Task: estimate the harmonic transition-state theory on rev-vdW-DF2 result for the reaction Ti(N(CH3)2)2Cl2* → Ti(N(CH3)2)Cl2* + N(CH3)2* on Al-terminated γ-TiAl(110) precovered with 17.5 Al per nm² (slab area 1.37 × 10⁻¹⁴ cm² per cell) (remark: this method missed its lab check on clean surfaces' barriers; may be too fast, as any rise to the separated fragments isn't counted).
Answer: log₁₀ of the forward rate constant k_f (s⁻¹) at 200 °C 9.5, log₁₀ of the forward rate constant k_f (s⁻¹) at 300 °C 10.3, log₁₀ of the forward rate constant k_f (s⁻¹) at 400 °C 10.8 and log10 of the reactive uptake coefficient per gas-surface collision at T = 300 °C 0.0

Task: estimate the harmonic transition-state theory on r2SCAN+rVV10//rev-vdW-DF2 result for Rh(cyclo[CCHCHCHCH])(cod)* → Rh(cod)* + cyclo[CCHCHCHCH]* on Rh(111) (cod: 1,5-cyclooctadiene) (remark: the same calculation in rev-vdW-DF2 missed its lab check on barriers; an adsorbate's ring lies on the surface, and has nearly left its metal; the slab's lower magnetic state isn't used).
Answer: log₁₀ of the forward rate constant k_f (s⁻¹) at 200 °C 5.5, log₁₀ of the forward rate constant k_f (s⁻¹) at 300 °C 6.8 and log₁₀ of the forward rate constant k_f (s⁻¹) at 400 °C 7.7

Task: estimate the harmonic transition-state theory on r2SCAN+rVV10//rev-vdW-DF2 result for the reaction Cu(Me-amd)* → Cu(CH3NC(CH3)NCH2)* + H* on Al/Cu-terminated η2-CuAl(001) (axes b < c < a) (Me-amd: N,N'-dimethylacetamidinate) (remark: the same calculation in rev-vdW-DF2 missed its lab check on barriers; the barrier may be too low, as DFT didn't follow the whole path).
Answer: log₁₀ of the forward rate constant k_f (s⁻¹) at 200 °C -2.7, log₁₀ of the forward rate constant k_f (s⁻¹) at 300 °C 0.0, log₁₀ of the forward rate constant k_f (s⁻¹) at 400 °C 2.0, log10 of the backward rate constant in site⁻¹ s⁻¹ at 300 °C and unit coverages 0.5 and log10 of the reactive uptake coefficient per gas-surface collision at T = 300 °C 0.0

Task: estimate the harmonic transition-state theory on rev-vdW-DF2 result for the conversion of Ni(CH₃CH(CH₃)NC(CH₃)NC(CH₃)CH₃) to Ni plus CH₃CH(CH₃)NC(CH₃)NC(CH₃)CH₃ (all adsorbed) on a NiAl(100) slab terminated by Al atoms (remark: this method missed its lab check on barriers; an earlier saddle may be higher).
Answer: log₁₀ of the forward rate constant k_f (s⁻¹) at 200 °C 1.2, log₁₀ of the forward rate constant k_f (s⁻¹) at 300 °C 3.2, log₁₀ of the forward rate constant k_f (s⁻¹) at 400 °C 4.5 and log10 of the backward rate constant in site⁻¹ s⁻¹ at 300 °C and unit coverages 1.0

Q: What does harmonic transition-state theory on optB88-vdW//rev-vdW-DF2 give for the reaction CO2* → CO* + O* on Ru/Si-terminated CsCl-type RuSi(110) precovered with 6.2 CO per nm² (slab area 0.97 × 10⁻¹⁴ cm² per cell) (remark: the same calculation in rev-vdW-DF2 missed its lab check on clean surfaces' barriers)?
A: The log₁₀ of the forward rate constant k_f (s⁻¹) at 200 °C is 8.0, the log₁₀ of the forward rate constant k_f (s⁻¹) at 300 °C is 8.5, the log₁₀ of the forward rate constant k_f (s⁻¹) at 400 °C is 8.9 and the log10 of the backward rate constant in site⁻¹ s⁻¹ at 300 °C and unit coverages is 2.8.

Q: What does harmonic transition-state theory on optB88-vdW//rev-vdW-DF2 give for cleavage of CH₄* into CH₃* and H* on NiSi(111) with Ni/Si termination and 5.2 preadsorbed CH₃ per nm² (slab area 1.16 × 10⁻¹⁴ cm² per cell) (remark: the same calculation in rev-vdW-DF2 missed its lab check on clean surfaces' barriers)?
A: The log₁₀ of the forward rate constant k_f (s⁻¹) at 200 °C is -7.0, the log₁₀ of the forward rate constant k_f (s⁻¹) at 300 °C is -4.0, the log₁₀ of the forward rate constant k_f (s⁻¹) at 400 °C is -1.8, the log10 of the backward rate constant in site⁻¹ s⁻¹ at 300 °C and unit coverages is 7.0 and the log10(reaction probability per collision from the gas) at 300 °C, site blocking by the layer ignored is -15.1.

Q: What does harmonic transition-state theory on rev-vdW-DF2 give for the formation of 2 SiH₃* from Si₂H₆* on Ru(0001) with acac preadsorbed at an areal density of 2.5 nm⁻² (1.59 nm² cell, acac: acetylacetonate) (remark: this method missed its lab check on clean surfaces' barriers; an adsorbate has partly split; an adsorbed state may be short-lived; it may split as it lands)?
A: The log₁₀ of the forward rate constant k_f (s⁻¹) at 200 °C is 6.8, the log₁₀ of the forward rate constant k_f (s⁻¹) at 300 °C is 7.9 and the log₁₀ of the forward rate constant k_f (s⁻¹) at 400 °C is 8.7.

Q: What does harmonic transition-state theory on r2SCAN+rVV10//rev-vdW-DF2 give for the elementary step MoF₆* → MoF₅* + F* on CH₃-covered Mo(110) with 3.6 preadsorbed CH₃ per nm² (slab area 1.12 × 10⁻¹⁴ cm² per cell) (remark: the same calculation in rev-vdW-DF2 missed its lab check on clean surfaces' barriers; it may split as it lands; the saddle is mainly another motion than the bond's breaking; may be too fast, as any rise to the separated fragments isn't counted; further bonds break past the saddle)?
A: The log₁₀ of the forward rate constant k_f (s⁻¹) at 200 °C is 6.9, the log₁₀ of the forward rate constant k_f (s⁻¹) at 300 °C is 7.9 and the log₁₀ of the forward rate constant k_f (s⁻¹) at 400 °C is 8.6.